DFT results

Formula	Symmetry	System	Theory	Remark	Result
gas-phase dissociation Cu(acac)(py) → Cu(acac) + pyridine	-	acac: acetylacetonato, py: pyridine	PBE0-D3(BJ)//ωB97X-D3(BJ)	not checked against measurements	bond dissociation energy at 0 K 1.36 eV
β-Si3N4	P63/m	C on Si's site next to Ge on Si's site, in its lowest form at each charge	r2SCAN meta-GGA	not checked against measurements	relaxation volume (charge -2, Fermi level at the valence band top) 2.9 Å³; relaxation volume (charge -2, Fermi level at the conduction band bottom) -1.7 Å³; slope of the formation energy with tensile biaxial strain in the (001) plane (charge -2, Fermi level at the valence band top) 15 meV/%; slope of the formation energy with tensile strain under uniaxial stress along [100] (charge -2, Fermi level at the valence band top, minimum over orientations) -11 meV/%; slope of the formation energy with tensile strain under uniaxial stress along [100] (charge -2, Fermi level at the valence band top, maximum over orientations) 33 meV/%
hydroxylated α-Al₂O₃(0001) surface with 15.3 bridging OH groups per nm²	-	those unreacted O-H bonds that were held in place (17 per cell) around the step O-H* + SiCl4 → O-SiCl3* + HCl, 1.4 nm² cell	finite-field PBEsol	not checked against measurements; each bond is taken as a local mode	summed infrared intensity of their stretches (before the step, field normal to the surface) 85 km/mol
initially bare Ag(100), after adsorbing 6.0 F per nm²	-	reaction F(g) → F(surface), 1.33 nm² cell	RPBE//r2SCAN+rVV10	r2SCAN+rVV10 missed its lab check	mean reaction energy (from zero up to this coverage) -3.26 eV
bare (1̄11) surface of monoclinic HfO₂	-	N atom (bonded to H and 2 C, and to Hf of the surface) of intact adsorbed HNMe2, coverage 0.76 per nm²	PBEsol ΔSCF on r2SCAN+rVV10 geometries	not checked against measurements	core-level N 1s binding-energy shift (relative to N bonded to H and 2 C in gaseous HNMe2) 0.35 eV
zinc blende SiGe	F4̄3m, cubic	Mn at an interstitial site, an ordered alloy, charge +2, spin 5/2, about Td symmetry, nucleus: Ge with 4 Si at 2.40 Å, 4.91 Å from the atom with the most spin, mean of 4 alike	PBEsol on HSE06 geometries	the isotropic part lacks core polarization	isotropic ⁷³Ge hyperfine coupling a -0.21 MHz; axial ⁷³Ge hyperfine coupling b (A∥ = a + 2b) -0.33 MHz
Ru(acac)3 adsorbed on Ru(0001) precovered with 5.7 NH per nm²	-	1.59 nm² cell, acac: acetylacetonate	rev-vdW-DF2	-	net Bader charge on the adsorbate -1.30 e; work function change on adsorption -0.33 eV
one O2 molecule on free-standing monolayer h-BN with a 13-atom hole (the three rings about one B) whose 9 rim atoms each carry one H	-	-	HSE06-D3(BJ) on r2SCAN+rVV10 geometries	r2SCAN+rVV10 missed its lab check on the few such cases measured	adsorption energy (in its physisorption well, negative if bound) -0.115 eV
cubic Cd1 Mg3 Te4	P4̄3m, cubic	Na at the Cd position, an ordered alloy	r2SCAN+rVV10	-	distance from the Na atom to its nearest neighbour, Te (charge 0) 2.92 Å; displacement of the Na atom from the lattice site (charge 0) 0.03 Å
the product complex of the gas-phase silylation Pt(acac)2 + SiH2Cl2 → Pt(SiHCl2)(acac) + Hacac	-	singlet; Hacac: acetylacetone (enol), acac: acetylacetonate	PW6B95-D3(BJ)//ωB97X-D3(BJ)	not checked against measurements	enthalpy at 298 K relative to the separated reactants -48.0 kJ/mol
CuCl(110) slab	-	top Cu atom (originally bonded to 3 Cl) carrying 1 I (the surface has 1 Cl fewer), 1.60 nm² cell	r2SCAN+rVV10	the whole slab distorted, so it may not be the real surface	Bader charge of the Cu atom 0.52 e; outward displacement of the Cu atom 0.03 Å; length of the Cu atom's shortest bond to the surface 2.27 Å; number of the Cu atom's remaining bonds to the surface 2
(111) face of bare aluminum	-	ordered monolayer of the phosphonic acid C11H25O3P (R-PO(OH)2 → RPO3H* + ½ H2, R = undecyl), 4.84 molecules per nm², 1 per cell	BEEF-vdW on rev-vdW-DF2 geometries	not checked against measurements; a thicker slab binds a little more weakly	reaction energy per molecule (from the uncoated surface and the gas, negative if favourable) -2.67 eV
CoCl₂(101̄4) slab	-	reaction Co(OH)2* → Co vacancy + Co(OH)2(g) at a top Co atom (originally bonded to 5 Cl), 1.49 nm² cell	HSE06-D3(BJ)//r2SCAN+rVV10	not checked against measurements; a structure isn't fully relaxed	desorption energy of the etch product 3.80 eV
oxidation of the Si–H bond in the silicon cluster model SiH(SiH₃)(OH)–H by peracetic acid in water	-	3 further explicit waters, etchant at 1 mol/L, an alternative to the lowest path found, one-step oxidation	ωB97M-V/SMD//B3LYP-D4	this method missed its lab check; probably too high, as this functional overestimates saddles with a long O-O bond	Gibbs energy barrier at 25 °C (largest rise from the reactants or any minimum reached first) 134.2 kJ/mol
cubic Nb	Im3̄m, cubic	substitutional W on the Nb site at the 1/2⟨111⟩ edge dislocation, Burgers vector 1/2⟨111⟩, line along ⟨112⟩, glide plane (110), one defect per 8.0 Å of line	DFT (PBEsol)	-	distance from W to its nearest atom (at the core) 2.65 Å; Löwdin charge of W (at the core) 0.12 e; distance of its best site from the core's centre 5.9 Å; excess Voronoi volume of its best site in the clean core -0.4 %
the reaction Mo(CH2CHCHCH2)3* → Mo(CH2CHCHCH2)2(CH2CHCCH2)* + H* on Mo(110) precovered with 11.4 H per nm²	-	1.75 nm² cell	RPBE//rev-vdW-DF2	the reactant is unbound in this method, so this means little	activation barrier from the adsorbed reactant 0.61 eV
protonolysis reaction Rh(OH)₂F₄(g) + H₂O(g) → Rh(OH)₃F₃(g) + HF(g)	-	-	transition-state theory with Eckart tunneling on r2SCAN-D4//ωB97X-D3(BJ)	the same calculation in ωB97M-V missed its lab check on rates	log10 of the rate constant in cm³ molecule⁻¹ s⁻¹ (100 °C, high-pressure limit) -25.4; log10 of the rate constant in cm³ molecule⁻¹ s⁻¹ (200 °C, high-pressure limit) -22.8; log10 of the rate constant in cm³ molecule⁻¹ s⁻¹ (300 °C, high-pressure limit) -21.1; log10 of the rate constant in cm³ molecule⁻¹ s⁻¹ (400 °C, high-pressure limit) -19.8
zinc blende SiC	-	Au at the C position, charge +2, 1 unpaired electron, no free-carrier scattering, 1e20 defects/cm³, 300 K, relaxation-time approximation	r2SCAN + T-matrix and Boltzmann transport	this method missed its lab check on dopants that give free carriers; the defect's scattering is probably a little low; leaves out scattering by the defect's spin or reorientation; may not be converged in the phonon mesh; rough, as its electronic state depends on the k-points; its structure depends on the supercell's size	phonon frequency (below which 50% of the heat is carried) 5.9 THz; phonon mean free path (below which 50% of the heat is carried) 110 nm
amorphous In-Zn-O with In:Zn = 1:1	-	O atom (neighbours Zn at 1.95 Å (which has 4 O), In at 2.07 Å (5 O), In at 2.14 Å (6 O), In at 2.25 Å (5 O); 2.55 Å from the defect) at an O vacancy (charge 0; the missing O was bonded to 3 In and 1 Zn; nearest metals Zn at 1.6 Å, In at 2.0 Å, In at 2.0 Å, In at 2.9 Å and In at 3.1 Å)	LAK ΔSCF on r2SCAN geometries	not checked against measurements; a learned potential made the glass	core-level O 1s binding-energy shift (relative to its element's mean in the defect-free film) 0.09 eV
alpha-GaN	-	Fe at an interstitial site, charge +3, 5 unpaired electrons, no free-carrier scattering, 1e20 defects/cm³, 300 K, relaxation-time approximation	r2SCAN + T-matrix and Boltzmann transport	this method missed its lab check on dopants that give free carriers; the defect's scattering is probably a little low; leaves out scattering by the defect's spin or reorientation	phonon frequency (below which 50% of the heat is carried) 1.8 THz; phonon mean free path (below which 50% of the heat is carried) 1300 nm
oxygen vacancy near the a-ZrO₂/a-SiO₂ interface	-	4.7 Å into the amorphous ZrO2 from interface 2, at a site bonded to 2 Zr	HSE06 hybrid DFT	one site in one model; a metastable level; the glass itself may hold the carrier; this method missed its lab check	transition level above valence band of amorphous ZrO2 (+1/0) 4.29 eV; transition level below conduction band of amorphous ZrO2 (+1/0) 0.77 eV; transition level above valence band of amorphous SiO2 (+1/0) 4.83 eV; transition level below conduction band of amorphous SiO2 (+1/0) 2.64 eV
orthorhombic Co1 Ge2 Y1	Cmcm, orthorhombic	-	r2SCAN meta-GGA	not checked against measurements	ballistic conductance per area (across the (111) plane) 0.650 ×10¹⁵ S/m²; ballistic conductance per area (mean over all planes) 0.554 ×10¹⁵ S/m²
polar orthorhombic (Pca21) ZrO₂ with Ti on 12.5% of the cation sites	-	(111) film at -2% biaxial strain, one quasi-random Zr28Ti4O64 cell, lowest unconstrained path found for polarization reversal in 32 formula units	DFT (PBEsol)	not checked against measurements	switching barrier 16.8 meV per formula unit
fluorinated anatase TiO2(101), with 10.3 F per nm²	-	reaction Ti* + 4 F* + 2 SiH4(g) → Ti vacancy + TiH2F2(g) + 2 SiH3F(g) at a top Ti atom (originally bonded to 4 O and 2 F), 1.16 nm² cell	r2SCAN+rVV10	this method missed its lab check on which materials etch	overall reaction energy per atom removed 5.62 eV
α-cristobalite SiO₂(101) with 4.9 single Si-OH groups per nm²	-	reaction O-Mn(EtCp)* + NH3 → O-Mn(NH2)* + EtCpH (co-reactant's ligand exchange; following O-H* + Mn(EtCp)2 → O-Mn(EtCp)* + EtCpH; the grafted Mn is bonded to one O and one OH of the surface), 1.63 nm² cell	HSE06-D3(BJ)//r2SCAN+rVV10	r2SCAN+rVV10 missed its lab check on barriers; a lower path may exist; other bonds change too	reverse barrier (from the adsorbed products) 1.46 eV
cubic Mg1 Se4 Zn3	P4̄3m, cubic	Ru at the Mg position, an ordered alloy	HSE06 hybrid DFT	-	distance from the Ru atom to its nearest neighbour, Se (charge -1) 2.51 Å; displacement of the Ru atom from the lattice site (charge -1) 0.00 Å
orthorhombic Mg1 O2 Zn1	Pmc2₁, orthorhombic	Sn at the Zn position, an ordered alloy	DD-RSH-CAM	-	distance from the Sn atom to its nearest neighbour, O (charge +2) 1.94 Å; displacement of the Sn atom from the lattice site (charge +2) 0.06 Å; distance from the Sn atom to its nearest neighbour, O (charge +1) 2.03 Å; displacement of the Sn atom from the lattice site (charge +1) 0.01 Å; distance from the Sn atom to its nearest neighbour, O (charge 0) 2.07 Å; displacement of the Sn atom from the lattice site (charge 0) 0.08 Å
bare GaAs(111)B surface in its (2×2) phase	-	neutral Te atom on As's site, 1.66 nm² cell	RPBE//r2SCAN+rVV10	r2SCAN+rVV10 missed its lab check	segregation energy from the fifth atomic layer to an adatom's place (negative if favourable) -0.23 eV; segregation energy from the fifth atomic layer to the top atomic layer (a threefold site) (negative if favourable) -0.51 eV; segregation energy from the fifth atomic layer to the third atomic layer (negative if favourable) -0.03 eV
the reaction SiH3CH3* → CH3* + SiH3* on Ni-terminated δ-Ni2Si(100) (axes b < a < c) precovered with 2.9 CH2CHCH2 per nm²	-	1.05 nm² cell	r2SCAN+rVV10//rev-vdW-DF2	the same calculation in rev-vdW-DF2 missed its lab check on clean surfaces' barriers; the layer rearranges into a higher form than its reference, and a lower one may exist; the barrier may be too high, as the path starts above the reactants' lowest state; an earlier saddle may be higher	activation barrier from the adsorbed reactant 1.41 eV; reverse activation barrier from the separately adsorbed products 1.13 eV
the gas-phase reaction Ru(dmpd)2 + Si(NH2)4 → Ru(dmpd)(NH2) + Si(NH2)3(CH(C(CH2)(CH3))2)	-	second reactant: a molecular model of an amino group; surface modeled: silicon nitride; dmpd: 2,4-dimethylpentadienyl	transition-state theory with Eckart tunneling on PBE0-D3(BJ)//ωB97X-D3(BJ)	not checked against measurements; another of the model's groups binds in the highest saddle, which may lie too low; a lower saddle may exist	log10 of the rate constant in cm³ molecule⁻¹ s⁻¹ (100 °C, high-pressure limit) -41.1; log10 of the rate constant in cm³ molecule⁻¹ s⁻¹ (200 °C, high-pressure limit) -35.8; log10 of the rate constant in cm³ molecule⁻¹ s⁻¹ (300 °C, high-pressure limit) -32.4; log10 of the rate constant in cm³ molecule⁻¹ s⁻¹ (400 °C, high-pressure limit) -29.9
amorphous In-Ga-Zn oxide (In:Ga:Zn = 1:4:1)	-	Ga atom (bonded to 4 O; 3.56 Å from the defect) at an O vacancy holding one H (charge -1; as H on metal; the missing O was bonded to 3 Ga and 1 Zn; nearest metals Ga at 1.5 Å, Ga at 1.8 Å, Zn at 2.2 Å, Ga at 2.4 Å and Zn at 3.4 Å)	LAK on r2SCAN geometries	such values missed their lab check; a learned potential made the glass; it may ionize in a larger cell; metals trap two of the electrons, and in HSE06 such forms are almost never as stable as charge +1	quadrupole coupling C_Q of ⁷¹Ga -10.0 MHz
amorphous In-Ga oxide (In:Ga = 1:5)	-	nearest metal to an H on metal at an O vacancy holding one H (charge +1)	r2SCAN ΔSCF	not checked against measurements; a learned potential made the glass; without the cell's charged background, about 0.2 eV higher per unit of positive charge; some sites aren't minima in HSE06; some sites include a lasting rearrangement of the glass	core-level Ga 2p binding-energy shift (relative to its element's mean in the defect-free film, mean over 24 sites where that is Ga) 0.09 eV; core-level Ga 2p binding-energy shift (relative to its element's mean in the defect-free film, lowest of 24 sites where that is Ga) -0.47 eV; core-level Ga 2p binding-energy shift (relative to its element's mean in the defect-free film, highest of 24 sites where that is Ga) 0.80 eV; core-level Ga 2p binding-energy shift (relative to its element's mean in the defect-free film, mean over the 16 sites where it's bonded to 3 O and 1 H) 0.09 eV; core-level Ga 2p binding-energy shift (relative to its element's mean in the defect-free film, mean over the 8 sites where it's bonded to 4 O and 1 H) 0.10 eV